Crystal & Case & Theory & Remark & Result \\
\hline
a-InGaZnO$_4$ (cooling rate 270 K/ps) & Ga atom (bonded to 5 O; to 4 O without the defect; 3.25 Å from the defect) at an O vacancy (charge 0; the missing O was bonded to 1 Ga and 2 Zn; nearest metals Ga at 1.5 Å, Zn at 1.7 Å, Zn at 1.9 Å, Ga at 2.7 Å and Ga at 2.7 Å) & r2SCAN meta-GGA & not checked against measurements; a learned potential made the glass; includes a lasting rearrangement of the glass; with the core hole its sign may differ & Ga 1s XPS binding energy shift (initial-state approximation) referenced to the mean of all Ga sites in the defect-free film -0.25 eV; ΔE$_B$(Ga 1s, initial state) with respect to the same site in the defect-free cell -0.05 eV \\
amorphous Ga-Zn oxide (Ga:Zn = 2:1) & Ga atom (bonded to 4 O; 2.42 Å from the defect) at an O vacancy (charge 0; the missing O was bonded to 3 Ga; nearest metals Ga at 1.6 Å, Ga at 1.7 Å, Ga at 2.4 Å, Ga at 2.8 Å and Zn at 3.1 Å) & r2SCAN meta-GGA & not checked against measurements; a learned potential made the glass; includes a lasting rearrangement of the glass; with the core hole its sign may differ & Ga 1s XPS binding energy shift (initial-state approximation) referenced to the mean of all Ga sites in the defect-free film -0.39 eV; ΔE$_B$(Ga 1s, initial state) with respect to the same site in the defect-free cell -0.04 eV \\
amorphous In-Ga-Zn oxide (In:Ga:Zn = 1:4:1) & Ga atom (bonded to 4 O and 1 H; to 5 O without the defect; 1.90 Å from the defect) at an O vacancy holding one H (charge -1; as H on metal; the missing O was bonded to 3 Ga; nearest metals Ga at 1.8 Å, Ga at 2.0 Å, Ga at 2.3 Å, In at 2.8 Å and Ga at 2.9 Å) & r2SCAN meta-GGA & not checked against measurements; a learned potential made the glass; metals trap two of the electrons, and in HSE06 such forms are almost never as stable as charge +1; includes a lasting rearrangement of the glass; without the cell's charged background, about 0.2 eV higher per unit of positive charge; with the core hole its sign may differ & Ga 1s XPS binding energy shift (initial-state approximation) referenced to the mean of all Ga sites in the defect-free film 0.71 eV; ΔE$_B$(Ga 1s, initial state) with respect to the same site in the defect-free cell 0.47 eV \\
amorphous In-Ga-Zn oxide (In:Ga:Zn = 1:3:2) & Ga atom (bonded to 4 O; 3.97 Å from the defect) at an O vacancy holding one H (charge +1; as H on metal; the missing O was bonded to 2 Ga and 1 Zn; nearest metals Ga at 1.7 Å, Zn at 1.9 Å, Ga at 2.1 Å, Ga at 2.9 Å and In at 3.5 Å) & r2SCAN meta-GGA & not checked against measurements; a learned potential made the glass; without the cell's charged background, about 0.2 eV higher per unit of positive charge; with the core hole its sign may differ & Ga 1s XPS binding energy shift (initial-state approximation) referenced to the mean of all Ga sites in the defect-free film -0.20 eV; ΔE$_B$(Ga 1s, initial state) with respect to the same site in the defect-free cell -0.10 eV \\
indium gallium oxide (amorphous, 3 In per 1 Ga) & Ga atom (neighbours O at 1.78, 1.83, 1.87 and 1.88 Å; nearest metal In at 3.01 Å), defect-free, quenched sample 4 & r2SCAN meta-GGA & not checked against measurements; a learned potential made the glass & Ga 1s XPS binding energy shift (initial-state approximation) referenced to the mean of all Ga sites in the defect-free film 0.06 eV \\
amorphous mixed oxide of indium, gallium and zinc in the atomic proportions 3:1:2 & Ga atom (bonded to 4 O; 2.03 Å from the defect) at an O vacancy (charge 0; the missing O was bonded to 1 In, 2 Ga and 1 Zn; nearest metals In at 1.7 Å, Ga at 2.0 Å, Zn at 2.1 Å, Ga at 2.2 Å and In at 3.7 Å) & r2SCAN meta-GGA & not checked against measurements; a learned potential made the glass; it may ionize in a larger cell; with the core hole its sign may differ & Ga 1s XPS binding energy shift (initial-state approximation) referenced to the mean of all Ga sites in the defect-free film 0.12 eV; ΔE$_B$(Ga 1s, initial state) with respect to the same site in the defect-free cell 0.33 eV \\
amorphous mixed oxide of indium, gallium and zinc in the atomic proportions 1:1:2 & Ga atom (bonded to 5 O; to 4 O without the defect; 3.75 Å from the defect) at an O vacancy (charge +2; the missing O was bonded to 2 Ga and 1 Zn; nearest metals Zn at 1.9 Å, Ga at 2.2 Å, Zn at 2.5 Å, Zn at 2.6 Å and Ga at 2.9 Å) & r2SCAN meta-GGA & not checked against measurements; a learned potential made the glass; includes a lasting rearrangement of the glass; without the cell's charged background, about 0.2 eV higher per unit of positive charge; with the core hole its sign may differ & Ga 1s XPS binding energy shift (initial-state approximation) referenced to the mean of all Ga sites in the defect-free film -0.07 eV; ΔE$_B$(Ga 1s, initial state) with respect to the same site in the defect-free cell -0.36 eV \\
amorphous In-Ga oxide (In:Ga = 1:1) & Ga atom (bonded to 4 O; 3.28 Å from the defect) at interstitial H (charge -1; as H on metal; nearest metals Ga at 1.6 Å, In at 1.8 Å, Ga at 3.3 Å, In at 3.3 Å and In at 3.5 Å) & r2SCAN meta-GGA & not checked against measurements; a learned potential made the glass; usually not the lowest form at this charge; includes a lasting rearrangement of the glass; without the cell's charged background, about 0.2 eV higher per unit of positive charge; with the core hole its sign may differ & Ga 1s XPS binding energy shift (initial-state approximation) referenced to the mean of all Ga sites in the defect-free film 0.07 eV; ΔE$_B$(Ga 1s, initial state) with respect to the same site in the defect-free cell -0.14 eV \\
amorphous mixed oxide of indium, gallium and zinc in the atomic proportions 1:2:1 & Ga atom (bonded to 4 O; 2.99 Å from the defect) at interstitial H (charge +1; as a hydroxyl; nearest metals Ga at 2.4 Å, Ga at 2.4 Å, Zn at 2.4 Å, Ga at 2.7 Å and Zn at 2.9 Å) & r2SCAN meta-GGA & not checked against measurements; a learned potential made the glass; without the cell's charged background, about 0.2 eV higher per unit of positive charge; with the core hole its sign may differ & Ga 1s XPS binding energy shift (initial-state approximation) referenced to the mean of all Ga sites in the defect-free film 0.13 eV; ΔE$_B$(Ga 1s, initial state) with respect to the same site in the defect-free cell 0.04 eV \\
amorphous mixed oxide of indium, gallium and zinc in the atomic proportions 4:2:3 & Ga atom (bonded to 4 O; 3.58 Å from the defect) at interstitial H (charge -1; as a hydroxyl; nearest metals Zn at 2.3 Å, Zn at 2.3 Å, Zn at 2.5 Å, In at 2.7 Å and In at 3.1 Å) & r2SCAN meta-GGA & not checked against measurements; a learned potential made the glass; it may ionize in a larger cell; metals trap two of the electrons, and in HSE06 such forms are almost never as stable as charge +1; without the cell's charged background, about 0.2 eV higher per unit of positive charge; with the core hole its sign may differ & Ga 1s XPS binding energy shift (initial-state approximation) referenced to the mean of all Ga sites in the defect-free film 0.08 eV; ΔE$_B$(Ga 1s, initial state) with respect to the same site in the defect-free cell -0.18 eV \\
gallium zinc oxide (amorphous, 1 Ga per 1 Zn) & Ga atom (bonded to 4 O; 3.34 Å from the defect) at interstitial H (charge -1; as H on metal; nearest metals Zn at 1.7 Å, Zn at 1.9 Å, Zn at 2.3 Å, Zn at 2.8 Å and Zn at 3.0 Å) & r2SCAN meta-GGA & not checked against measurements; a learned potential made the glass; usually not the lowest form at this charge; includes a lasting rearrangement of the glass; without the cell's charged background, about 0.2 eV higher per unit of positive charge; with the core hole its sign may differ & Ga 1s XPS binding energy shift (initial-state approximation) referenced to the mean of all Ga sites in the defect-free film 0.16 eV; ΔE$_B$(Ga 1s, initial state) with respect to the same site in the defect-free cell 0.03 eV \\
amorphous mixed oxide of indium, gallium and zinc in the atomic proportions 4:1:1 & Ga atom (bonded to 4 O; 3.74 Å from the defect) at interstitial H (charge +1; as a hydroxyl; nearest metals Zn at 2.3 Å, In at 2.6 Å, Ga at 2.7 Å, In at 2.7 Å and In at 2.9 Å) & r2SCAN meta-GGA & not checked against measurements; a learned potential made the glass; includes a lasting rearrangement of the glass; without the cell's charged background, about 0.2 eV higher per unit of positive charge; with the core hole its sign may differ & Ga 1s XPS binding energy shift (initial-state approximation) referenced to the mean of all Ga sites in the defect-free film -0.26 eV; ΔE$_B$(Ga 1s, initial state) with respect to the same site in the defect-free cell 0.04 eV \\
amorphous In-Ga oxide (In:Ga = 2:1) & Ga atom (bonded to 4 O; to 5 O without the defect; 3.22 Å from the defect) at an O vacancy holding one H (charge -1; as H on metal; the missing O was bonded to 2 In and 1 Ga; nearest metals In at 1.8 Å, In at 2.2 Å, Ga at 2.9 Å, Ga at 3.2 Å and Ga at 3.2 Å) & r2SCAN meta-GGA & not checked against measurements; a learned potential made the glass; it may ionize in a larger cell; metals trap two of the electrons, and in HSE06 such forms are almost never as stable as charge +1; without the cell's charged background, about 0.2 eV higher per unit of positive charge; with the core hole its sign may differ & Ga 1s XPS binding energy shift (initial-state approximation) referenced to the mean of all Ga sites in the defect-free film -0.02 eV; ΔE$_B$(Ga 1s, initial state) with respect to the same site in the defect-free cell -0.01 eV \\
amorphous mixed oxide of indium, gallium and zinc in the atomic proportions 2:1:1 & Ga atom (bonded to 4 O; 3.90 Å from the defect) at interstitial H (charge +1; as a hydroxyl; nearest metals Ga at 2.5 Å, In at 2.7 Å, In at 3.0 Å, In at 3.3 Å and Zn at 3.5 Å) & r2SCAN meta-GGA & not checked against measurements; a learned potential made the glass; without the cell's charged background, about 0.2 eV higher per unit of positive charge; with the core hole its sign may differ & Ga 1s XPS binding energy shift (initial-state approximation) referenced to the mean of all Ga sites in the defect-free film -0.18 eV; ΔE$_B$(Ga 1s, initial state) with respect to the same site in the defect-free cell 0.12 eV \\
amorphous form of Ga$_2$O$_3$ & Ga atom (bonded to 5 O; 3.16 Å from the defect) at an O vacancy holding one H (charge -1; as H on metal; the missing O was bonded to 3 Ga; nearest metals Ga at 1.6 Å, Ga at 1.6 Å, Ga at 2.1 Å, Ga at 3.3 Å and Ga at 3.4 Å) & r2SCAN meta-GGA & not checked against measurements; a learned potential made the glass; metals trap two of the electrons, and in HSE06 such forms are almost never as stable as charge +1; without the cell's charged background, about 0.2 eV higher per unit of positive charge; with the core hole its sign may differ & Ga 1s XPS binding energy shift (initial-state approximation) referenced to the mean of all Ga sites in the defect-free film 0.15 eV; ΔE$_B$(Ga 1s, initial state) with respect to the same site in the defect-free cell 0.04 eV \\
indium gallium oxide (amorphous, 1 In per 2 Ga) & Ga atom (bonded to 4 O; to 5 O without the defect; 2.19 Å from the defect) at an O vacancy (charge 0; the missing O was bonded to 2 In and 2 Ga; nearest metals Ga at 1.8 Å, In at 1.8 Å, Ga at 2.2 Å, In at 2.8 Å and Ga at 3.5 Å) & r2SCAN meta-GGA & not checked against measurements; a learned potential made the glass; includes a lasting rearrangement of the glass; with the core hole its sign may differ & Ga 1s XPS binding energy shift (initial-state approximation) referenced to the mean of all Ga sites in the defect-free film -0.28 eV; ΔE$_B$(Ga 1s, initial state) with respect to the same site in the defect-free cell -0.04 eV \\
amorphous In-Ga-Zn oxide (In:Ga:Zn = 5:1:6) & Ga atom (bonded to 4 O; 3.98 Å from the defect) at an O vacancy holding two H (charge +2; as one H on metal and a hydroxyl; the missing O was bonded to 2 In and 1 Ga; nearest metals Ga at 1.7 Å, In at 2.1 Å, Zn at 3.2 Å, In at 3.3 Å and Zn at 3.4 Å) & r2SCAN meta-GGA & not checked against measurements; a learned potential made the glass; without the cell's charged background, about 0.2 eV higher per unit of positive charge; with the core hole its sign may differ & Ga 1s XPS binding energy shift (initial-state approximation) referenced to the mean of all Ga sites in the defect-free film 0.06 eV; ΔE$_B$(Ga 1s, initial state) with respect to the same site in the defect-free cell -0.14 eV \\
gallium zinc oxide (amorphous, 1 Ga per 5 Zn) & Ga atom (bonded to 4 O; 3.00 Å from the defect) at interstitial H (charge +1; as a hydroxyl; nearest metals Zn at 2.4 Å, Zn at 2.6 Å, Zn at 2.6 Å, Zn at 3.0 Å and Ga at 3.0 Å) & r2SCAN meta-GGA & not checked against measurements; a learned potential made the glass; without the cell's charged background, about 0.2 eV higher per unit of positive charge; with the core hole its sign may differ & Ga 1s XPS binding energy shift (initial-state approximation) referenced to the mean of all Ga sites in the defect-free film 0.35 eV; ΔE$_B$(Ga 1s, initial state) with respect to the same site in the defect-free cell 0.10 eV \\
amorphous mixed oxide of indium, gallium and zinc in the atomic proportions 2:2:1 & Ga atom (bonded to 4 O; 3.58 Å from the defect) at interstitial H (charge +1; as a hydroxyl; nearest metals Ga at 2.4 Å, In at 2.5 Å, Ga at 2.5 Å, Zn at 2.6 Å and Ga at 2.9 Å) & r2SCAN meta-GGA & not checked against measurements; a learned potential made the glass; without the cell's charged background, about 0.2 eV higher per unit of positive charge; with the core hole its sign may differ & Ga 1s XPS binding energy shift (initial-state approximation) referenced to the mean of all Ga sites in the defect-free film 0.33 eV; ΔE$_B$(Ga 1s, initial state) with respect to the same site in the defect-free cell 0.20 eV \\
amorphous mixed oxide of indium, gallium and zinc in the atomic proportions 1:3:6 & Ga atom (bonded to 4 O; 3.78 Å from the defect) at an O vacancy (charge +2; the missing O was bonded to 1 Ga and 2 Zn; nearest metals Zn at 1.9 Å, Ga at 2.4 Å, Zn at 2.5 Å, Ga at 2.8 Å and Zn at 3.6 Å) & r2SCAN meta-GGA & not checked against measurements; a learned potential made the glass; without the cell's charged background, about 0.2 eV higher per unit of positive charge; with the core hole its sign may differ & Ga 1s XPS binding energy shift (initial-state approximation) referenced to the mean of all Ga sites in the defect-free film 0.12 eV; ΔE$_B$(Ga 1s, initial state) with respect to the same site in the defect-free cell -0.15 eV \\
amorphous mixed oxide of indium, gallium and zinc in the atomic proportions 2:1:2 & Ga atom (bonded to 5 O; 3.26 Å from the defect) at interstitial H (charge -1; as H on metal; nearest metals Ga at 1.7 Å, Ga at 1.8 Å, In at 2.7 Å, Zn at 3.0 Å and Ga at 3.3 Å) & r2SCAN meta-GGA & not checked against measurements; a learned potential made the glass; usually not the lowest form at this charge; without the cell's charged background, about 0.2 eV higher per unit of positive charge; with the core hole its sign may differ & Ga 1s XPS binding energy shift (initial-state approximation) referenced to the mean of all Ga sites in the defect-free film -0.29 eV; ΔE$_B$(Ga 1s, initial state) with respect to the same site in the defect-free cell 0.05 eV \\